First-principles data

formula	system	theory	remark	net growth per cycle (GPC) of Ru at 200 °C [atoms/nm²]	net growth per cycle (GPC) of Ru at 400 °C [atoms/nm²]
thermal atomic layer deposition of Ru on Ru(0001) from RuOF4 and B2H6, with RuOF4 dosed first	doses: 10 Pa for 2 s then 100 Pa for 10 s, with 5 s purges	a mean-field microkinetic model on optB88-vdW//rev-vdW-DF2 (worse than guessing on published processes)	this model missed its lab check; no growth of Ru, with solid B2O3 favoured; that may be false, as this functional puts deposition too far uphill; a gap in growth may be false, as a full layer can jam in the model	0.00	0.00